First-principles data

When the reaction W-O + H2 → W-H + H-O of one molecule with one W-O bond in amorphous WO3 (at one 1.83 Å bond picked as typical, with the attacked W bonded to 6 O, and the leaving O to 2 W at an angle of 112° to the bond) is calculated with rev-vdW-DF2 on r²SCAN+rVV10 geometries (remark: the same calculation in r2SCAN+rVV10 missed its lab check on reaction energies; a learned potential made the glass; its cells are open ones, with large voids; the search is unsure in glasses with a metal; reducing the cations instead may be far more favourable; the attacked bond doesn't fully break), the reaction energy (from the free gas and the empty glass, negative if favourable) is 0.88 eV.